DFT results

compound & space group & theory & remark & result \\
\hline
Au$_4$K$_4$SeS$_3$ & Pm & DFT-r2SCAN & doubtful: two programs disagree under PBEsol & average nearest-neighbor distance around S (CN = 2) 2.329 Å \\
ZnScAl$_2$ & F$\bar{4}$3m & HISS+SOC & - & theoretical band gap 0.00 eV \\